We ran r2SCAN+rVV10 on the ligand transfer O* + Hacnac → O-H* + acnac* (acnac = 4-iminopent-2-en-2-olate), which hands acnac to a top Zn atom (originally bonded to 3 O) on bare wz-ZnO(10-10) (cell area 1.34 nm²) and found that its O-Zn distance at the transition state (a bond that the reaction forms) is 1.97 Å, its H-O distance at the transition state (a bond that the reaction forms) is 1.19 Å, its H-N distance at the transition state (a bond that the reaction breaks) is 1.30 Å and its lower bound on the transition state's imaginary frequency is 645 cm-1.